First-principles data

formula & space group & case & method & vacuum work function [eV] \\
\hline
europium zinc antimonide (EuZn2Sb2) & P-3m1 & (10-12) facet & r²SCAN+rVV10 & 3.99 \\